ordered AlP0.25As0.75 (No. 25), Ge(P), -2.4% (001) epitaxial strain, dopant fraction 1/4 by DFT (PBEsol) → unit cell dimension a 3.889 angstrom, lattice constant b 7.780 angstrom, cell length c 5.789 angstrom, average distance from the dopant site to its 4 nearest neighbors 2.421 angstrom, change in average atomic volume 0.728 %
MoVN2 (No. 164) by PET-OMat-S (machine-learned potential) → formation enthalpy -0.8 eV/atom